compound	space group	case	method	V/N [Å3/atom]
BiBa4AsO8	Cmmm	uniaxial strain ∥ [100]: +1.5%	MACE-MPA-0 (machine-learned potential)	17.6
In2Pt3Mg	P-3m1	-	r2SCAN	17.1